- zircon-type ZrSiO₄, aluminum replacing silicon (AlSi): DFT-HSE06 distance from the Al atom to its nearest neighbour, O (charge +1) 1.68 Å, displacement of the Al atom from the lattice site (charge +1) 0.22 Å